MgZrRh (P4/nmm, No. 129) by DFT-LDA => DOS within ~0.4 eV of E_F 0.622 states/eV per atom
Sc2InN3 (I4/mmm), at 5 GPa by DFT (PBEsol) => average volume per atom 11 Å3/atom
YVOSe2 (C2/m, No. 12), under 10 GPa pressure by PBEsol+SOC => net magnetization 0.4 μB per atom
LaNiN (P42/mmc, No. 131) by DFT (PBEsol) => E_form -0.9 eV/atom
YZn2Ga2 (I4/mmm, No. 139) by SevenNet-l3i5 (machine-learned potential) => bulk elastic modulus 81 GPa
KYSSe (R3m, No. 160) by HSE06 hybrid DFT => theoretical smallest valence-to-conduction band gap at the same k-point 3.737 eV
GeSi3C6 (Cm), at 5 GPa by PET-OMAD-S (machine-learned potential) => min. optical phonon freq. at Γ (imag. as negative) 130.3 1/cm
Cd2BiSbO6 (R-3, No. 148) by SevenNet-0 (machine-learned potential) => average volume per atom 14 Å3/atom
Ba2CaTe3 (P-3m1, No. 164) by DFT (PBEsol) => elastic stiffness constant C13 26.27 GPa, elastic stiffness constant C33 53.16 GPa, elastic stiffness constant C44 28.13 GPa, ν_H 0.265, speed of sound (longitudinal, polycrystalline) 3.455 km/s, shear sound speed (polycrystalline) 1.955 km/s
Pt2Pd3 (I4/mmm) by LAK => DOS within ~0.2 eV of E_F 1.793 states/eV per atom
foordite (SnNb2O6) by TASK => theoretical smallest valence-to-conduction band gap at the same k-point 2.432 eV
YTi2Ge2 (I4/mmm, No. 139) by DFT (PBEsol) => E_form -0.7 eV/atom